First-principles data

Q: What does TASK give for Ta substituting for Mg (4-fold site) in Mg2SiO4 (Cmc21) (1 in 12)?
A: The net spin magnetic moment per cell is 0.994 μ_B and the maximum site-projected spin moment is 0.795 μ_B.

Task: estimate the r2SCAN+rVV10 result for a (100)-oriented Pd₆ZnSi surface (I4/mmm) (slab thickness = 8.1 Å).
Answer: work function Φ 4.92 eV